{"formula": "Si0.5Ge0.5(100)-2×1 capped with one Cl per dimer atom", "case": "etch step (*Ge)(*Si)SiCl2 + HCl(g) → (*Ge)SiCl3 + *SiH (HCl breaking the Si-Si back bond; once the site has reacted with 1 Cl2), 1.22 nm² cell", "xc": "transition-state theory on HSE06-D3(BJ)//r²SCAN+rVV10 with a ωB97M-V cluster correction", "remark": "r2SCAN+rVV10 missed its lab check on barriers; includes the strain of a crowded layer; one random arrangement of the alloy", "log10 of the rate of crossing the barrier in s⁻¹ (from the gas at 1 Torr, per free site, 25 °C)": -26.0, "log10 of the rate of crossing the barrier in s⁻¹ (from the gas at 1 Torr, per free site, 250 °C)": -13.8, "log10 of the rate of crossing the barrier in s⁻¹ (from the gas at 1 Torr, per free site, 600 °C)": -7.2, "log10 of the rate constant of crossing the barrier in s⁻¹ (from the adsorbed state, 25 °C)": -19.4, "log10 of the rate constant of crossing the barrier in s⁻¹ (from the adsorbed state, 250 °C)": -6.4}
{"formula": "Si(100)-(2×1), with one H on each dimer atom", "case": "etch step (*Si)2(*SiH)SiF + H2O2(g) → (*Si)2SiF(OH) + *SiH(OH) (H2O2 breaking the Si-Si dimer bond), 1.18 nm² cell", "xc": "transition-state theory on HSE06-D3(BJ)//r²SCAN+rVV10", "remark": "r2SCAN+rVV10 missed its lab check on barriers; a higher saddle may lie on the way; a lower path may exist; a structure isn't fully relaxed; other bonds change too", "log10 of the rate of crossing the barrier in s⁻¹ (from the gas at 1 Torr, per free site, 25 °C)": -21.9, "log10 of the rate of crossing the barrier in s⁻¹ (from the gas at 1 Torr, per free site, 250 °C)": -11.7, "log10 of the rate of crossing the barrier in s⁻¹ (from the gas at 1 Torr, per free site, 600 °C)": -6.0}